RPBE//rev-vdW-DF2 run on SiH₃SiHSiH₃ on Si-terminated IrSi(011) (cell axes b < a < c) pre-covered with 8.9 Cl/nm², slab cell with a surface area of 1.57 nm² (remark: the same calculation in rev-vdW-DF2 missed its lab check on clean surfaces; the layer rearranges into a higher form than its reference, and a lower one may exist) finished: formation energy (against SiH4(g) and H2(g)) = 1.61 eV